Computed values

Compound  Symmetry  Functional  Formation energy [eV/atom]
ZrSiC2  No. 186  DFT-r2SCAN  -0.14